DFT results

TASK predicts that Sb3Al2P3As2 [R3m, no. 160] has a computed energy gap of 0.00 eV.

GW (G₀W₀@HSE06) gives CdAuF5 [P-1, no. 2] (-0.75% biaxial strain in the (001) plane) a computed minimum direct energy gap of 7.130 eV.

r2SCAN+rVV10 gives CaTiIrAl [P-42m, no. 111] (remark: doubtful: it includes the strain energy of another functional's geometry) a total energy with respect to the F-43m-ordered phase of 76.96 meV atom⁻¹.

r2SCAN gives Sc8TeS3 [I4mm, no. 107] a density of states N(E) averaged over approximately EF ± 0.4 eV of 0.735 states/eV per atom.

PBEsol+D3 gives H5AsCl2 [Imm2, no. 44] a modulus of rigidity (Hill average) of 3.01 GPa, a modulus of elasticity (Hill average) of 8.57 GPa and an isotropic Poisson ratio (VRH) of 0.424.

HSE06 gives BaNiPdP4 [I-4m2] (-1.5% uniaxial strain along [100], other dimensions held) a computed energy gap of 0.00 eV.

MACE-MPA-0 (machine-learned potential) predicts that Cu3AsSeS3 [Ama2, no. 40] has a compression modulus of 60 GPa.

r2SCAN predicts that BaSnZrTiO6 [P4mm, no. 99] (-0.75% biaxial strain in the (001) plane) has a conduction-band effective mass of 0.88 m₀.

r2SCAN gives VZrCN [R3m, no. 160] (+1% uniaxial strain along [0001]) a density of states N(E) averaged over approximately EF ± 0.2 eV of 0.435 states/eV per atom, a ⟨vF⟩ of 4.066 10⁵ m/s, a strain energy per atom of 1.336 meV atom⁻¹ and a stress along the uniaxial loading direction (positive for tension) of 4.229 GPa.

HSE06 gives calcium oxide (CaO) (-2.4% biaxial strain in the (110) plane) (remark: doubtful) a strain energy per atom of 12.92 meV atom⁻¹.

EAM (force field) gives MoPt4 [R-3m, no. 166] (remark: without LO-TO splitting) a highest phonon wavenumber at q = 0 (without LO–TO splitting) of 180 1/cm.

r2SCAN predicts that Mg4Nb2S9 [P63/m, no. 176] (remark: doubtful) has a conduction-band effective mass of 1.00 m₀.

PBEsol gives FeSn4 [P4/mcc, no. 124] (+1.5% biaxial strain in the (001) plane) an a-axis lattice constant of 6.204 Å, a c-axis length of 5.802 Å, a theoretical density of 7.892 g/cc, a mean nearest-neighbour distance of 2.674 Å, a minimum distance from Sn to its nearest neighbors of 2.674 Å and a longest Sn bond length in the first coordination shell of 2.674 Å.

PBEsol predicts that CuHg2GaS4 [I-42m, no. 121] has a cell volume per atom of 21.9 A^3/atom.

LDA gives Ge9Si7 [P3m1] a computed minimum direct energy gap of 0.406 eV.

r2SCAN+rVV10 predicts that CrRu2Rh6 [C2/m, no. 12] (+2.4% biaxial strain in the (001) plane, other dimensions held) has a density of states N(E) averaged over approximately EF ± 0.2 eV of 1.122 states/eV per atom, a strain energy per atom of 31.78 meV atom⁻¹ and an average in-plane stress (tensile positive) of 14.71 GPa.